Simulation summary

## FeB-type TiSi (Pnma), dilute Mg solute
r²SCAN results
remark: it replaces Ti
enthalpy of solution at saturation: 1.16 eV
misfit volume ΔV: 4.8 Å³ per solute atom

## Nd10Au3As8O10 (I4/m), (001) surface, ending in Au3As8 over Nd
r²SCAN results
E$_{vac}$ − E$_{F}$: 5.26 eV

## trigonal ordered Ga$_{0.5}$Al$_{0.5}$N (P3m1, #156), point defect v$_{\mathrm{N}}$, Wyck. 1b, frac. coords. 1/3 2/3 0.87
r2SCAN with HSE06 band edges results
charge-state transition level (-/0) referenced to the VBM: 3.84 eV
charge-state transition level (-/0) under the CBM: 0.37 eV

## monoclinic antimony(III) sulfide (C2/m, #12), (001)-oriented surface, S termination above Sb
r2SCAN+rVV10 results
specific surface energy: 0.18 J m⁻²

## tetragonal EuCu$_{4}$Al$_{8}$ intermetallic (I4/mmm, #139), (110)-oriented surface, EuCu$_{2}$ termination above 2 Al
r²SCAN results
E$_{vac}$ − E$_{F}$: 2.79 eV

## rhombohedral yttrium tungsten oxide Y$_{6}$WO$_{12}$ (R-3, #148), (21-34)-oriented surface, 2 O termination above Y$_{6}$WO$_{8}$
r²SCAN results
specific surface energy: 1.31 J m⁻²

## gudmundite (FeSbS), (001)-oriented surface, Sb termination above S
r²SCAN results
specific surface energy: 1.11 J m⁻²

## monoclinic Ni$_{2}$Ba$_{2}$ClF$_{7}$ (P2$_{1}$/m, #11), (010)-oriented surface, half a layer of F termination above Ba$_{2}$Ni$_{2}$ClF
r2SCAN+U results
occupied surface-state energy relative to the VBM: 0.30 eV
lowest empty surface level below the bottom of the conduction band: 0.49 eV
mean tensile surface stress (τ$_{11}$ + τ$_{22}$)/2: 1.3 N/m

## monoclinic PtIn intermetallic (C2/m, #12), (51-1)-oriented surface, PtIn$_{2}$ termination above Pt
r²SCAN results
mean tensile surface stress (τ$_{11}$ + τ$_{22}$)/2: 1.7 N/m

## zinc-blende indium(III) phosphide, point defect Ce$_{\mathrm{In}}$
r2SCAN+rVV10 with HSE06 band edges results
charge-state transition level (0/+) referenced to the VBM: 0.25 eV
charge-state transition level (0/+) under the CBM: 1.16 eV

## monoclinic vanadium tungsten oxide V$_{2}$WO$_{8}$ (Cm, #8), neutral point defect Va$_{\mathrm{W}}$, in the tungsten-rich limit
r²SCAN results
formation energy: 13.39 eV

## hexagonal sodium barium palladium hydride NaBaPdH$_{3}$ (P6$_{3}$/mmc, #194), (10-10)-oriented surface, BaPdH termination above 2 H
r²SCAN results
lowest empty surface level below the bottom of the conduction band: 0.34 eV
mean tensile surface stress (τ$_{11}$ + τ$_{22}$)/2: 0.3 N/m

## monoclinic platinum aluminum selenide PtAlSe$_{4}$ (P2/m, #10)
r2SCAN+rVV10 results
atomic volume: 21.7 Å³ per atom

## cubic indium sesquioxide, point defect N$_{\mathrm{O}}$
r2SCAN with HSE06 band edges results
charge-state transition level (2+/3+) referenced to the VBM: 1.10 eV
charge-state transition level (2+/3+) under the CBM: 1.49 eV
charge-state transition level (-/0) referenced to the VBM: 2.01 eV
charge-state transition level (-/0) under the CBM: 0.59 eV

## orthorhombic EuMgPb intermetallic (Pnma, #62), (101)-oriented surface, Pb termination above Eu
r²SCAN results
E$_{vac}$ − E$_{F}$: 3.10 eV

## monoclinic Ba$_{2}$Rh$_{2}$In$_{3}$ intermetallic (C2/m, #12), (001)-oriented surface, Rh termination above Ba
r²SCAN results
E$_{vac}$ − E$_{F}$: 2.37 eV

## rhombohedral Ba$_{2}$NiIr intermetallic (R3m, #160)
r2SCAN+rVV10 results
E$_{exfol}$: 36.5 meV Å⁻²
exfoliation energy: 143 meV per atom
monolayer DOS at E$_{F}$: 0.53 per eV per atom
Φ$_{monolayer}$: 2.79 eV
monolayer total magnetic moment: 0.56 μB per formula unit

## Ag4Bi2O5 (Pnna), (100) surface, ending in O over Ag
r²SCAN results
occupied surface-state energy relative to the VBM: 0.63 eV
mean tensile surface stress (τ$_{11}$ + τ$_{22}$)/2: 0.2 N/m

## monoclinic C$_{14}$H$_{14}$Cl$_{2}$N$_{4}$Zn (P2$_{1}$, #4), (10-1)-oriented surface, H termination above H
r2SCAN+rVV10 results
calculated electronic band gap of the surface: 4.45 eV

## monoclinic Ga$_{2}$Cu$_{2}$Te$_{3}$Se (C2, #5), (11-1)-oriented surface, CuGaTeSe termination above GaTe, from the bulk band edges
HSE results
VBM depth below vacuum: 5.29 eV

## Mg4TeSe3 (R3m), Tb on Mg's site, site 3a at 0 0 0.49, in the growth that favours it most
r2SCAN+rVV10 with HSE06 band edges results
remark: further charges may be stable
energy of formation for net charge +1 with the electron chemical potential at the VBM: -0.53 eV
energy of formation for net charge 0 with the electron chemical potential at the VBM: 1.51 eV
energy of formation for net charge -1 with the electron chemical potential at the VBM: 4.45 eV

## calcium ferrite-type strontium scandate, (101)-oriented surface, O termination above ScO, half a layer of O and SrO, from the bulk band edges
r²SCAN results
CBM depth below vacuum: 2.61 eV

## rhombohedral rubidium thulium oxide RbTmO$_{2}$ (R-3m, #166), point defect v$_{\mathrm{O}}$
r2SCAN with HSE06 band edges results
remark: further charges may be stable; 4f levels left out
charge-state transition level (+/2+) referenced to the VBM: 2.65 eV
charge-state transition level (+/2+) under the CBM: 2.51 eV
charge-state transition level (0/+) referenced to the VBM: 4.21 eV
charge-state transition level (0/+) under the CBM: 0.94 eV

## monoclinic yttrium bismuth oxide YBi$_{15}$O$_{24}$ (Pm, #6), (011)-oriented surface, 2 O termination above O and 2 O, from the bulk band edges
HSE results
CBM depth below vacuum: 3.59 eV

## Ba3Zn5In2O11 (F-43m), (100) surface, ending in half a plane of Zn over Ba, from the bulk band edges
HSE results
CBM depth below vacuum: 1.21 eV

## triclinic barium hexafluoroantimonate (P-1, #2), point defect Si$_{\mathrm{Sb}}$
DD-RSH-CAM results
remark: further charges may be stable
charge-state transition level (-/0) referenced to the VBM: 5.47 eV
charge-state transition level (-/0) under the CBM: 6.22 eV

## monoclinic cesium terbium dysprosium sulfide Cs$_{3}$Tb$_{2}$DyS$_{6}$ (C2/m, #12), point defect H$_{\mathrm{i}}$
r2SCAN+rVV10 with HSE06 band edges results
remark: 4f levels left out
charge-state transition level (-/+) referenced to the VBM: 2.01 eV
charge-state transition level (-/+) under the CBM: 0.98 eV

## CaZr(SO4)3 (R3c), O vacancy, site 18b at 0.03 0.21 0.56, in the growth that favours it most
r2SCAN with HSE06 band edges results
remark: further charges may be stable
energy of formation for net charge +1 with the electron chemical potential at the VBM: -1.10 eV
energy of formation for net charge 0 with the electron chemical potential at the VBM: 0.60 eV

## diamond-cubic Ge (Fd-3m), Cr on Ge's site, in the growth that favours it most
r2SCAN with HSE06 band edges results
remark: further charges may be stable
defect formation energy E^f for a mid-gap Fermi level: 1.77 eV

## rhombohedral ordered Hf$_{0.5}$Ti$_{0.5}$N (R-3m, #166), (10-11)-oriented surface, half a layer of Ti termination above N
r²SCAN results
mean tensile surface stress (τ$_{11}$ + τ$_{22}$)/2: 0.6 N/m

## orthorhombic As$_{2}$SO$_{6}$ (P2$_{1}$2$_{1}$2, #18), point defect Ge$_{\mathrm{As}}$
r2SCAN+rVV10 with HSE06 band edges results
charge-state transition level (0/+) referenced to the VBM: 1.79 eV
charge-state transition level (0/+) under the CBM: 4.00 eV
charge-state transition level (-/0) referenced to the VBM: 1.80 eV
charge-state transition level (-/0) under the CBM: 3.99 eV

## monoclinic cerium ytterbium sulfide CeYb$_{3}$S$_{6}$ (P2$_{1}$/m, #11), (10-3)-oriented surface, S termination above 2 S
r2SCAN+rVV10 results
specific surface energy: 0.77 J m⁻²